Calculated properties

At the GGA-PBEsol level, AlZr3C3 in P6_3/mmc, #194 shows an average volume per atom of 13.8 A^3/atom.
At the r²SCAN level, Na2YScSe4 in R-3m shows a mass per unit volume of 4.24 g cm⁻³, an energy above the lowest-energy combination of other phases of 11 meV atom⁻¹ and a cohesive energy of 4.46 eV/atom.